First-principles data

W on Mo's site in free-standing monolayer MoS2 (2H) under 2% biaxial tension
functional: r2SCAN+rVV10
remark: not checked against measurements
formation energy when neutral (from bcc W and bcc Mo): 0.21 eV

lead atom replacing tin in a free-standing 1T-SnSe2 monolayer
functional: rev-vdW-DF2
remark: a lower bound, as the guest's own compounds aren't counted; not checked against measurements
formation energy when neutral (Sn-rich, with Pb from fcc Pb): 1.04 eV
formation energy when neutral (Se-rich, with Pb from fcc Pb): 0.23 eV

Cl on Se's site beside Cl on Se's site across the layer in free-standing monolayer 2H-WSe2
functional: HSE06
remark: not checked against measurements
formation energy when neutral (from Cl2 gas and solid Se): 2.50 eV

substrate-free 1L-InSe with one adsorbed Si atom
functional: r2SCAN+rVV10
remark: the same atoms are lower as another defect; not checked against measurements
formation energy when neutral (from diamond-structure Si): 3.36 eV

Co atom occupying the B lattice site of a freestanding h-BN single layer
functional: rev-vdW-DF2
remark: depends on the cell's size; a lower bound, as the guest's own compounds aren't counted; not checked against measurements
formation energy when neutral (B-rich, with Co from hcp Co): 6.23 eV
formation energy when neutral (N-rich, with Co from hcp Co): 3.68 eV

Ag substitutional at the Mo site of freestanding single-layer 2H-MoTe2
functional: HSE06
remark: a lower bound, as the guest's own compounds aren't counted; not checked against measurements
formation energy when neutral (Mo-rich, with Ag from fcc Ag): 3.95 eV
formation energy when neutral (Te-rich, with Ag from fcc Ag): 2.95 eV